First-principles data

At the DFT (PBE) level, MgBe5N4 (magnesium beryllium nitride) (#186) shows a mass per unit volume of 2.83 g/cc, an energy above the lowest-energy combination of other phases of 58 meV atom⁻¹ and a cohesive energy of the solid of 5.11 eV/atom.
According to r²SCAN+rVV10, CrMnOF5 (#1) has a mass per unit volume of 4.04 g/cc and a cohesive energy of the solid of 4.54 eV/atom.
According to r2SCAN meta-GGA, Mg4TlSb2As (P4/mmm) has a mass per unit volume of 4.62 g/cc, an energy above the lowest-energy combination of other phases of 68 meV atom⁻¹ and a cohesive energy of the solid of 2.56 eV/atom.
At the DFT (PBE) level, TiBeB (titanium beryllium boride) (#63) shows a mass per unit volume of 3.36 g/cc, an energy above the lowest-energy combination of other phases of 445 meV atom⁻¹, a cohesive energy of the solid of 5.28 eV/atom and a DOS(EF) of 0.56 per eV per atom.
At the r²SCAN+U level, CrCl2 (chromium chloride) (#58) shows a mass per unit volume of 2.90 g/cc. Experiment gives CrCl2 (Pnnm) a density of 2.9 g/cm³ (298 K).
According to r²SCAN+U, MgNiF5 (magnesium nickel fluoride) (#2) has a mass per unit volume of 3.82 g/cc and an energy above the lowest-energy combination of other phases of 57 meV atom⁻¹.
At the r2SCAN meta-GGA level, Sc2InGa intermetallic (#63) shows a mass per unit volume of 5.38 g/cc, a cohesive energy of the solid of 3.85 eV/atom and a DOS(EF) of 0.699 per eV per atom.
At the DFT (PBE) level, NbS (niobium sulfide) (#186) shows a mass per unit volume of 6.55 g/cc, an energy above the lowest-energy combination of other phases of 49 meV atom⁻¹, a cohesive energy of the solid of 5.99 eV/atom and a DOS(EF) of 0.59 per eV per atom.
At the DFT (PBE) level, PbF4 (lead fluoride) (#139) shows a mass per unit volume of 5.50 g/cc, an energy above the lowest-energy combination of other phases of -138 meV atom⁻¹ and a cohesive energy of the solid of 3.35 eV/atom. In experiments on it, the density is 6.7 g/cm³ (tetragonal, 298 K) and the cohesive energy is 3.02 eV per atom (heats of formation).
At the r²SCAN+rVV10 level, Cl (#64) shows a mass per unit volume of 2.30 g/cc, an energy above the lowest-energy combination of other phases of -207 meV atom⁻¹ and a cohesive energy of the solid of 1.52 eV/atom. As measured, it has a density of 2030 kg/m³, or 2.03 g/cm³ (orthorhombic) and a cohesive energy of 1.39 eV per atom (solid, at melting point, not 0 K).
According to r²SCAN+rVV10, KPt2S3 (R-3m) has a mass per unit volume of 6.46 g/cc, an energy above the lowest-energy combination of other phases of -33 meV atom⁻¹ and a cohesive energy of the solid of 4.51 eV/atom. Experiment gives KPt2S3 (phase not stated) a density of 6.44 g/cm³ (288 K).
At the r2SCAN meta-GGA level, RuCs2O4Cl2 (#160) shows a mass per unit volume of 3.08 g/cc, an energy above the lowest-energy combination of other phases of 55 meV atom⁻¹ and a cohesive energy of the solid of 3.75 eV/atom.
At the r²SCAN+rVV10 level, ZnIn2P2 (zinc indium phosphide) (#8) shows a mass per unit volume of 4.43 g/cc and a cohesive energy of the solid of 2.96 eV/atom.
At the rev-vdW-DF2 level, BS2ClF6 (#1) shows a mass per unit volume of 2.14 g/cc.
At the r2SCAN meta-GGA level, Sr3Ag2Zn4Ge6 (strontium silver zinc germanide) (#139) shows a mass per unit volume of 6.29 g/cc, a cohesive energy of the solid of 3.09 eV/atom and a DOS(EF) of 0.167 per eV per atom.
According to r2SCAN meta-GGA, CaPt intermetallic (#194) has a mass per unit volume of 8.11 g/cc, an energy above the lowest-energy combination of other phases of -11 meV atom⁻¹, a cohesive energy of the solid of 4.85 eV/atom and a DOS(EF) of 0.31 per eV per atom.
At the r2SCAN meta-GGA level, CeTl (Cmcm) shows a mass per unit volume of 8.89 g/cc, an energy above the lowest-energy combination of other phases of 9 meV atom⁻¹, a cohesive energy of the solid of 3.45 eV/atom and a DOS(EF) of 0.83 per eV per atom.
According to r2SCAN meta-GGA, Mg3TeO6 (#146) has a mass per unit volume of 4.65 g/cc, an energy above the lowest-energy combination of other phases of 10 meV atom⁻¹ and a cohesive energy of the solid of 4.77 eV/atom. Experiment gives Mg3TeO6 (R-3) a density of 4.45 g/cm³ (single crystal, X-ray density, X-ray diffraction).
At the r2SCAN meta-GGA level, orthorhombic MnTbO3 shows a mass per unit volume of 7.65 g/cc and an energy above the lowest-energy combination of other phases of -39 meV atom⁻¹.
At the r2SCAN meta-GGA level, NiP2 (nickel phosphide) (#14) shows a mass per unit volume of 4.77 g/cc, an energy above the lowest-energy combination of other phases of 118 meV atom⁻¹, a cohesive energy of the solid of 4.13 eV/atom and a DOS(EF) of 0.08 per eV per atom. When NiP2 (phase not stated) is measured, the density is 4.7 g/cm³ (synthesised at 65 kbar).
According to r2SCAN meta-GGA, HfMn5Ni intermetallic (#107) has a mass per unit volume of 8.22 g/cc, an energy above the lowest-energy combination of other phases of 49 meV atom⁻¹, a cohesive energy of the solid of 4.00 eV/atom and a DOS(EF) of 0.51 per eV per atom.
According to r2SCAN meta-GGA, BaMn3P3 (barium manganese phosphide) (#25) has a mass per unit volume of 4.43 g/cc, an energy above the lowest-energy combination of other phases of 176 meV atom⁻¹, a cohesive energy of the solid of 3.86 eV/atom and a DOS(EF) of 0.26 per eV per atom.
According to r²SCAN+rVV10, RbNaMn2P2 (rubidium sodium manganese phosphide) (#129) has a mass per unit volume of 3.65 g/cc, an energy above the lowest-energy combination of other phases of 7 meV atom⁻¹ and a cohesive energy of the solid of 3.34 eV/atom.
According to r2SCAN meta-GGA, Ra2NiCoO6 (R-3m) has a mass per unit volume of 8.33 g/cc, an energy above the lowest-energy combination of other phases of 112 meV atom⁻¹, a cohesive energy of the solid of 4.77 eV/atom and a DOS(EF) of 0.12 per eV per atom.
At the r²SCAN+rVV10 level, Sr2MnReO6 (P21/c) shows a mass per unit volume of 6.88 g/cc, an energy above the lowest-energy combination of other phases of -9 meV atom⁻¹, a cohesive energy of the solid of 5.81 eV/atom and a DOS(EF) of 0.22 per eV per atom.
At the r2SCAN meta-GGA level, Zr2RuPtBi2 intermetallic (#122) shows a mass per unit volume of 11.08 g/cc, an energy above the lowest-energy combination of other phases of -84 meV atom⁻¹ and a cohesive energy of the solid of 5.38 eV/atom.
At the r2SCAN meta-GGA level, CsCrMo2O8 (cesium chromium molybdenum oxide) (#164) shows a mass per unit volume of 3.75 g/cc, an energy above the lowest-energy combination of other phases of -24 meV atom⁻¹ and a cohesive energy of the solid of 5.45 eV/atom.
At the r²SCAN+U level, MnAsO4·H2O (#15) shows a mass per unit volume of 3.66 g/cc and an energy above the lowest-energy combination of other phases of -27 meV atom⁻¹.
At the r²SCAN+rVV10 level, Sn2Hf5Te4S8 (#12) shows a mass per unit volume of 6.18 g/cc, an energy above the lowest-energy combination of other phases of 37 meV atom⁻¹ and a cohesive energy of the solid of 5.26 eV/atom.
At the r2SCAN meta-GGA level, KInI2 (potassium indium iodide) (#166) shows a mass per unit volume of 3.85 g/cc, an energy above the lowest-energy combination of other phases of 28 meV atom⁻¹ and a cohesive energy of the solid of 2.54 eV/atom.
At the r2SCAN meta-GGA level, Sr3As2O8 (#166) shows a mass per unit volume of 4.96 g/cc, an energy above the lowest-energy combination of other phases of -162 meV atom⁻¹ and a cohesive energy of the solid of 5.12 eV/atom.
At the r2SCAN meta-GGA level, Sr2CrRuO6 (strontium chromium ruthenium oxide) (#148) shows a mass per unit volume of 6.02 g/cc, an energy above the lowest-energy combination of other phases of -48 meV atom⁻¹ and a cohesive energy of the solid of 5.47 eV/atom.